DFT results

When Al4B6O15 (R3) is calculated with HSE06, the calculated least direct gap is 7.95 eV.